Q: What does r2SCAN+D3(BJ) give for MoSTe (space group R3m) (remark: without LO-TO splitting)?
A: The maximum zone-center phonon frequency (no LO-TO splitting) is 419 1/cm.